DFT results

We ran GAM on Ca3In4N4Zn (I4mm) (remark: doubtful: the cell and its end members may not have kept one structure) and found that its ΔE_mix vs. P4/nmm CaInN and P4/nmm ZnInN is 25.08 meV atom⁻¹.